First-principles data

r2SCAN meta-GGA run on amorphous Ga-Zn oxide (Ga:Zn = 1:1), O atom (neighbours Ga at 1.81 Å (which has 4 O), Ga at 1.85 Å (3 O), Ga at 1.92 Å (5 O); 3.21 Å from the defect) at an O vacancy (charge +1; the missing O was bonded to 2 Ga and 2 Zn; nearest metals Ga at 1.7 Å, Zn at 2.0 Å, Ga at 2.5 Å, Zn at 2.7 Å and Zn at 2.9 Å) (remark: not checked against measurements; a learned potential made the glass; this form is never the stable one in HSE06) finished: isotropic component of the ¹⁷O hyperfine tensor = -26.9 MHz, principal value of A(¹⁷O) with the smallest magnitude = -17.6 MHz, ¹⁷O HFC tensor principal value of intermediate magnitude = -17.9 MHz, largest-magnitude principal value of the ¹⁷O hyperfine tensor = -45.3 MHz